Calculated properties

Compound, Space group, Functional, Total energy with respect to the anatase phase [meV atom⁻¹]
fluorite TiO2, Fm-3m, Buckingham (force field), 92.60